Simulation summary

[r2SCAN meta-GGA] ScMg₇ (Fm3̄m, no. 225), neutral Sc vacancy, supercell size: 64 atoms: density of states within about 0.4 eV of the Fermi level = 0.648 states/eV per atom
[PET-MAD-S 1.6 (machine-learned potential)] Ba3SrAg (Pm-3m): shear modulus (Hill average) = 6.05 GPa, Young's modulus (Hill average) = 14.90 GPa, elastic constant C11 = 20.02 GPa, elastic constant C12 = 3.92 GPa, elastic constant C44 = 4.98 GPa, Poisson's ratio (Hill average) = 0.233